Calculations on double perovskite Ca2FeOsO6 (double counting: following, kelvin: 600) with PBEsol+DMFT at 600 K yield a proportion of states on the magnetic ions at the poorer edge of the DMFT band gap, defined as 0 if the gap is absent or set by a broad band of 0.0 %.
With PBEsol+DMFT at 600 K with a fixed double counting, we obtain for trigonal FeNbTe2 [P3m1, No. 156] (double counting: fixed, kelvin: 600) a proportion of states on the magnetic ions at the poorer edge of the DMFT band gap, defined as 0 if the gap is absent or set by a broad band of 0.0 %.
Calculations on monoclinic KBaRuO4 [C2/m, No. 12] (double counting: following, kelvin: 600) with PBEsol+DMFT at 600 K yield a proportion of states on the magnetic ions at the poorer edge of the DMFT band gap, defined as 0 if the gap is absent or set by a broad band of 0.0 %.
Calculations on monoclinic Rb2MnO3 [C2/c, No. 15] (double counting: following, kelvin: 600) with PBEsol+DMFT at 600 K with no U on the anions yield a proportion of states on the magnetic ions at the poorer edge of the DMFT band gap, defined as 0 if the gap is absent or set by a broad band of 49 %.
Calculations on CaFe4Au3O12 [Im-3] (double counting: following, kelvin: 600) with PBEsol+DMFT at 600 K yield a proportion of states on the magnetic ions at the poorer edge of the DMFT band gap, defined as 0 if the gap is absent or set by a broad band of 0.0 %.
With PBEsol+DMFT at 600 K with a fixed double counting, we obtain for tetragonal Hf2MnCu [P4/mmm, No. 123] (double counting: fixed, kelvin: 600) a proportion of states on the magnetic ions at the poorer edge of the DMFT band gap, defined as 0 if the gap is absent or set by a broad band of 0.0 % and a mean persistent Mn moment (DMFT) of 1.3 μB.
Calculations on monoclinic Na2FeRuO4 [P2/m, No. 10] (u: 7.0, double counting: following, kelvin: 600) with PBEsol+DMFT at 600 K with U = 7 eV yield a proportion of states on the magnetic ions at the poorer edge of the DMFT band gap, defined as 0 if the gap is absent or set by a broad band of 73 %.
With PBEsol+DMFT at 600 K, we obtain for V2SiO4 [Fd-3m] (double counting: following, kelvin: 600) a proportion of states on the magnetic ions at the poorer edge of the DMFT band gap, defined as 0 if the gap is absent or set by a broad band of 92 %.